DFT results

When a Sn dopant on an In site in luzonite-type InGa3As4 is calculated with r2SCAN+rVV10 with HSE06 band edges (remark: further charges may be stable), the trap level E_t − E_v (+1/0) is 0.99 eV and the donor ionization energy (+1/0) is 0.01 eV. We ran DD-RSH-CAM on Ca vacancy in CaSi(BO3)2 (R-3) and found that its trap level E_t − E_v (+1/0) is 2.91 eV, its donor ionization energy (+1/0) is 7.36 eV, its acceptor ionization energy (0/-1) is 3.01 eV, its trap depth E_c − E_t (0/-1) is 7.25 eV, its trap level E_t − E_v (-1/-2) is 3.24 eV and its trap depth E_c − E_t (-1/-2) is 7.02 eV.